When tetragonal Zn4HgS5 in I-4m2 is calculated with DFT-r2SCAN (remark: without LO-TO splitting), the highest Γ-point phonon frequency is 328 1/cm.
When tetragonal YBaNO in P4/mmm is calculated with BLYP (remark: without LO-TO splitting), the highest Γ-point phonon frequency is 384 1/cm.
When orthorhombic ZnCa2Te2S in Immm is calculated with SevenNet-0 (machine-learned potential) (remark: without LO-TO splitting), the highest Γ-point phonon frequency is 252 1/cm.
We ran PET-OMat-S+D3(BJ) (machine-learned potential) on hexagonal CuCsTe in P63/mmc (remark: without LO-TO splitting) and found that its highest Γ-point phonon frequency is 168 1/cm.
We ran DFT-PBEsol on tetragonal AlLiS2 in I-42d (remark: without LO-TO splitting) and found that its highest Γ-point phonon frequency is 436 1/cm.
We ran DFT-r2SCAN on monoclinic Sn2GeSi in C2 (ε_[100] = -1.2%, uniaxial) (remark: without LO-TO splitting) and found that its highest Γ-point phonon frequency is 438 1/cm.
We ran r2SCAN+D3(BJ)-ATM on tetragonal Cd2GeSiN4 in I-4 (remark: without LO-TO splitting) and found that its highest Γ-point phonon frequency is 865 1/cm.
We ran DFT-PBEsol on monoclinic NbSi4GeC4 in Cm (remark: without LO-TO splitting) and found that its highest Γ-point phonon frequency is 818 1/cm.
When stannite SnMnCu2Se4 in I-42m (-1% equibiaxial strain in (001)) is calculated with CHGNet 0.3.0 (machine-learned potential) (remark: without LO-TO splitting), the highest Γ-point phonon frequency is 186 1/cm.
We ran MACE-MPA-0 (machine-learned potential) on trigonal Zn3CdS3Te in P3m1 (external pressure of 0.5 GPa) (remark: without LO-TO splitting) and found that its highest Γ-point phonon frequency is 301 1/cm.
We ran SevenNet-l3i5+D3(BJ) (machine-learned potential) on rhombohedral In2ZnS4 (remark: without LO-TO splitting) and found that its highest Γ-point phonon frequency is 343 1/cm.
We ran DFT-HSE06 on rhombohedral Zn2BeMgTe4 in R3m (remark: without LO-TO splitting) and found that its highest Γ-point phonon frequency is 475 1/cm.